| Crystal | System | Functional | Remark | Result |
|---|---|---|---|---|
| P21/m AuAl(010) with one adsorbed F atom per cell | 160 Å² surface cell, cell with β = 92° | LAK + Boltzmann transport | the same calculation in r2SCAN missed its lab check on pure metals; a wider cell would probably scatter more | diffuseness 1 - p of electron scattering (share of drift momentum lost, 0 if specular) 0.295; added resistivity times thickness per surface of a thick film (averaged over current directions) 6.02 μΩ cm nm; added resistivity times thickness per surface of a thick film (current along [100]) 8.41 μΩ cm nm; added resistivity times thickness per surface of a thick film (current perpendicular to [100]) 3.65 μΩ cm nm; diffuse-scattering cross-section per defect 9.8 Å²; rise in resistivity times thickness over the clean surface's, scaled to one defect per nm² 2.00 μΩ cm nm |
| Al/Ni-terminated Cmmm Ni5Al3(001) with a flat, clean surface | cut with its top layer 1.86 Å above the next (Al/Ni) layer, termination variant 1, primitive surface cell, with the a axis shorter than b | LAK + Boltzmann transport | the same calculation in r2SCAN missed its lab check on pure metals | diffuseness 1 - p of electron scattering (share of drift momentum lost, 0 if specular) 0.302; added resistivity times thickness per surface of a thick film (averaged over current directions) 9.03 μΩ cm nm; added resistivity times thickness per surface of a thick film (current along [100]) 8.65 μΩ cm nm; added resistivity times thickness per surface of a thick film (current along [010]) 9.43 μΩ cm nm; diffuseness 1 - p of electron scattering (share of drift momentum lost, 0 if specular) (before relaxation) 0.246; added resistivity times thickness per surface of a thick film (if it were fully diffuse) 29.94 μΩ cm nm |
| SiOCH-capped bcc W(110), thin cap generated by melt-quench | 51 atoms/nm² layer, averaged over 2 samples, 114 Å² surface cell | r2SCAN + Boltzmann transport | this method missed its lab check; a learned potential made the layer | diffuseness 1 - p of electron scattering (share of drift momentum lost, 0 if specular) 0.647; added resistivity times thickness per surface of a thick film (averaged over current directions) 9.41 μΩ cm nm; added resistivity times thickness per surface of a thick film (current along [001]) 12.02 μΩ cm nm; added resistivity times thickness per surface of a thick film (current along [1-10]) 6.81 μΩ cm nm |
| Si-terminated MnP-type NiSi(001) roughened by a half-monolayer strip of its own atoms between two straight steps | cut with its top layer 0.59 Å above the next (Ni) layer, steps about 15.3 Å apart, 103 Å² surface cell | r2SCAN + Boltzmann transport | this method missed its lab check on pure metals; the bare face reconstructs in a wider cell | diffuseness 1 - p of electron scattering (share of drift momentum lost, 0 if specular) 0.404; added resistivity times thickness per surface of a thick film (averaged over current directions) 7.14 μΩ cm nm; added resistivity times thickness per surface of a thick film (current along [010], parallel to the steps) 7.84 μΩ cm nm; added resistivity times thickness per surface of a thick film (current along [100], across the steps) 6.47 μΩ cm nm |
| hcp Ru(11-20) surface covered by a thin Al2O3 layer quenched from the melt | 50 atoms/nm² layer, averaged over 2 samples, 80 Å² surface cell | PBEsol + Boltzmann transport | the same calculation in r2SCAN missed its lab check; a learned potential made the layer | diffuseness 1 - p of electron scattering (share of drift momentum lost, 0 if specular) 0.806; added resistivity times thickness per surface of a thick film (averaged over current directions) 6.23 μΩ cm nm; added resistivity times thickness per surface of a thick film (current along [0001]) 3.47 μΩ cm nm; added resistivity times thickness per surface of a thick film (current along [1-100]) 8.99 μΩ cm nm |
| atomic carbon adsorbed on L12-structured Al3Li(111) at one atom per cell | periodic surface cell of 111 Å² | PBEsol + Boltzmann transport | the same calculation in r2SCAN missed its lab check on pure metals | diffuseness 1 - p of electron scattering (share of drift momentum lost, 0 if specular) 0.785; added resistivity times thickness per surface of a thick film 11.11 μΩ cm nm; diffuse-scattering cross-section per defect 11.1 Å²; rise in resistivity times thickness over the clean surface's, scaled to one defect per nm² 1.56 μΩ cm nm |
| clean Al-terminated Al8Mo3(001) surface (C2/m) | cut with its top layer 1.16 Å above the next (Mo) layer, primitive surface cell, cell with β = 101° | LAK + Boltzmann transport | the same calculation in r2SCAN missed its lab check on pure metals | diffuseness 1 - p of electron scattering (share of drift momentum lost, 0 if specular) 0.165; added resistivity times thickness per surface of a thick film (averaged over current directions) 187.32 μΩ cm nm; added resistivity times thickness per surface of a thick film (current along [010]) 198.72 μΩ cm nm; added resistivity times thickness per surface of a thick film (current along [100]) 177.40 μΩ cm nm; diffuseness 1 - p of electron scattering (share of drift momentum lost, 0 if specular) (before relaxation) 0.166; added resistivity times thickness per surface of a thick film (if it were fully diffuse) 1138.2 μΩ cm nm |
| MnP-type RhSi(010) + 7.8 O/nm² (random deposition, annealed) | 2-sample average, 142 Å² lateral cell | PBEsol + Boltzmann transport | the same calculation in r2SCAN missed its lab check on pure metals | diffuseness 1 - p of electron scattering (share of drift momentum lost, 0 if specular) 0.945; added resistivity times thickness per surface of a thick film (averaged over current directions) 181.13 μΩ cm nm; added resistivity times thickness per surface of a thick film (current along [100]) 311.90 μΩ cm nm; added resistivity times thickness per surface of a thick film (current along [001]) 50.44 μΩ cm nm |